Calculated properties

hexagonal ZrNbB₄ (P6/mmm, hexagonal); r2SCAN; zz component of the Zr electric-field-gradient tensor in its principal axis system: 4.80 ×10²¹ V/m²; η of the EFG at Zr: 0.00; magnitude of C_Q(Zr): 20.4 MHz; maximum zirconium nuclear quadrupole resonance (NQR) frequency: 6.13 MHz; zz component of the Nb electric-field-gradient tensor in its principal axis system: 2.48 ×10²¹ V/m²; η of the EFG at Nb: 0.00
tetragonal Sc₄CO₂N (I4/mmm, tetragonal); r2SCAN; zz component of the N electric-field-gradient tensor in its principal axis system: 0.75 ×10²¹ V/m²; η of the EFG at N: 0.00; magnitude of C_Q(N): 0.371 MHz; maximum nitrogen nuclear quadrupole resonance (NQR) frequency: 0.278 MHz
rhombohedral Mg₂MnSnO₆ (R3, rhombohedral); r²SCAN+U; zz component of the Mn electric-field-gradient tensor in its principal axis system: -0.073 ×10²¹ V/m²; η of the EFG at Mn: 0.00; magnitude of C_Q(Mn): 0.583 MHz; maximum manganese nuclear quadrupole resonance (NQR) frequency: 0.175 MHz; zz component of the Sn electric-field-gradient tensor in its principal axis system: 2.16 ×10²¹ V/m²; η of the EFG at Sn: 0.00
monoclinic K₂Cd₂O₃ (P2₁/c, monoclinic); r2SCAN; zz component of the K electric-field-gradient tensor in its principal axis system: 3.54 ×10²¹ V/m²; η of the EFG at K: 0.36; magnitude of C_Q(K): 5.16 MHz; maximum potassium nuclear quadrupole resonance (NQR) frequency: 2.63 MHz; zz component of the Cd electric-field-gradient tensor in its principal axis system: 9.27 ×10²¹ V/m²; η of the EFG at Cd: 0.47
orthorhombic Y₅MgZn₆ (Immm, orthorhombic); r2SCAN; zz component of the Mg electric-field-gradient tensor in its principal axis system: -0.40 ×10²¹ V/m²; η of the EFG at Mg: 0.49; magnitude of C_Q(Mg): 1.91 MHz; maximum magnesium nuclear quadrupole resonance (NQR) frequency: 0.548 MHz
tetragonal Hf₂MnCo₂Al₅ (P4/mbm, tetragonal); r2SCAN; zz component of the Hf electric-field-gradient tensor in its principal axis system: -29.7 ×10²¹ V/m²; η of the EFG at Hf: 0.46; magnitude of C_Q(Hf): 2417 MHz; maximum hafnium nuclear quadrupole resonance (NQR) frequency: 506 MHz; zz component of the Mn electric-field-gradient tensor in its principal axis system: 1.15 ×10²¹ V/m²; η of the EFG at Mn: 0.00
tetragonal Ti₂NbZn (P4/mmm, tetragonal); r2SCAN; zz component of the Ti electric-field-gradient tensor in its principal axis system: 1.10 ×10²¹ V/m²; η of the EFG at Ti: 0.00; magnitude of C_Q(Ti): 6.55 MHz; maximum titanium nuclear quadrupole resonance (NQR) frequency: 1.40 MHz; zz component of the Nb electric-field-gradient tensor in its principal axis system: 4.78 ×10²¹ V/m²; η of the EFG at Nb: 0.00
MnAuTe4 (C2/m); r²SCAN+rVV10; zz component of the Mn electric-field-gradient tensor in its principal axis system: 1.47 ×10²¹ V/m²; η of the EFG at Mn: 0.05; magnitude of C_Q(Mn): 11.7 MHz; maximum manganese nuclear quadrupole resonance (NQR) frequency: 3.51 MHz